Simulation summary

crystal  space group  system  functional  remark  result
ZrAg  P4/mmm, no. 123  -  optB88-vdW  doubtful: it includes the strain energy of another functional's geometry  ΔE relative to P4/nmm 88.52 meV atom⁻¹
B2 AuZn  Pm3̄m, no. 221  -3.6% biaxial strain parallel to (001)  SevenNet-0 (machine-learned potential)  -  strain energy -1.688 meV atom⁻¹; mean biaxial stress (tension positive) 0.239 GPa
ZrSeS  -  sheet  DFT-PBEsol  doubtful  electron affinity 5.3 eV
AgAuS  Cmcm  -  MACE-MPA-0+D3(BJ) (machine-learned potential)  without LO-TO splitting  highest phonon wavenumber at q = 0 (without LO–TO splitting) 284 1/cm
wurtzite aluminium nitride  P6₃mc, no. 186  -2.4% axial strain in the [112̄0] direction  DFT-PBEsol  -  effective mass of electrons 0.30 mₑ
HfNb₃O₈  Immm, no. 71  -  DFT (r2SCAN)  -  lattice parameter a 6.056 Å; b-axis length 6.815 Å; length of lattice vector c 6.966 Å; density ρ 6.761 g cm⁻³; mean nearest-neighbour (NN) spacing 2.022 Å; minimum distance from O to its nearest neighbors 1.958 Å
In₄Ga₃P₂As₅  R3m, no. 160  +1.2% biaxial strain parallel to (0001)  DFT-PBE  -  strain energy 2.576 meV atom⁻¹; mean biaxial stress (tension positive) 1.335 GPa
Sr₂ZrTiO₆  Amm2, no. 38  starting from the monoclinic Cm structure  DFT (LDA)  doubtful: it includes the strain energy of another functional's geometry  ΔE relative to Amm2 -0.01 meV atom⁻¹
ZrCo₆Ge₃Si₃  P6̄m2, no. 187  +1.6% biaxial strain parallel to (0001)  DFT (r2SCAN)  -  strain perpendicular to the (0001) plane -0.861 %
SrAl₂ZrO₆  P4/mmm, no. 123  under 6 GPa pressure  HSE06@PBE  -  calculated direct gap Eg,dir 4.359 eV
Gd₂FeRh₅B₂  P4/mbm, no. 127  -  PBE+U  -  largest on-site spin moment 6.920 μB
Si2CGe  Cm  -  DFT-PBEsol  -  lattice parameter a 12.93 Å; b-axis length 3.442 Å; length of lattice vector c 8.473 Å; density ρ 3.881 g cm⁻³; mean nearest-neighbour (NN) spacing 2.034 Å; lattice angle β of the conventional cell 106.5 °